Computed values

HSE06 hybrid DFT gives Si2Te3 [P1] a calculated lowest direct bandgap of 2.61 eV, a ρ_calc of 3.86 g/cm³ and an E_hull (compound itself excluded from the hull) of -39 meV/atom. As measured, Si2Te3 (hexagonal, P-31c) has a band gap of 1.89 eV and a density of 4.5 g/cm³. HSE06 hybrid DFT gives MgCdSb4 [C222_1] a calculated lowest direct bandgap of 0.55 eV. r²SCAN+U predicts that Mg2NiO3 [C2/m] has a calculated lowest direct bandgap of 4.18 eV. HSE06 hybrid DFT gives Ba3SrGa4Al2O12Te [Cm] a calculated lowest direct bandgap of 3.17 eV and a calculated Eg (with SOC) of 2.98 eV. HSE06 hybrid DFT predicts that Ga4Se3S [P6_3/mmc] has a calculated lowest direct bandgap of 1.99 eV. r²SCAN+U predicts that HoCuO3 [Pnma] (remark: 4f levels left out) has a calculated lowest direct bandgap of 0.39 eV and a calculated Eg (with SOC) of 0.38 eV. HSE06 hybrid DFT gives Dy6MoO12 [P2_1/c] (remark: 4f levels left out) a calculated lowest direct bandgap of 3.41 eV. HSE06 hybrid DFT gives antifluorite Ca2Si a calculated lowest direct bandgap of 1.06 eV. As measured, Ca2Si (Pnma) has a band gap of 0.9 eV (298 K).